DFT results

[DFT-PBEsol] TaWMoP3 (space group Cm): formation energy per atom = -0.7 eV atom⁻¹
[DFT-r2SCAN] Pt2Pd2Se4TeS3, sheet: formation energy per atom = -0.3 eV atom⁻¹
[DFT (LDA)] WMoTe4 (space group Cm) (remark: doubtful: it includes the strain energy of another functional's geometry): formation energy per atom = -0.2 eV atom⁻¹
[DFT-r2SCAN] La3Ac (space group Pm-3m): formation energy per atom = 0.0 eV atom⁻¹
[DFT-PBE] PbSiGe2 (space group P3m1): formation energy per atom = 0.3 eV atom⁻¹
[DFT-PBEsol] RuCuAl4 (space group P4/mmm): formation energy per atom = -0.2 eV atom⁻¹
[PET-OMAD-S (machine-learned potential)] zinc blende TiC: formation energy per atom = -0.1 eV atom⁻¹; vs experiment: TiC (Fm-3m): formation enthalpy = -184.5 kJ/mol, or -0.9561 eV/atom (298 K)
[DFT-PBEsol] Pb4Hf2ZrSnO12 (space group Amm2): formation energy per atom = -2.3 eV atom⁻¹